Computed values

crystal  space group  case  theory  calculated band gap [eV]
Y2OS2 (001)  P21/c  10.1 Å film  HSE03  3.4
AgInSn (110)  F-43m  7.0 Å film  DFT-PBEsol  0.0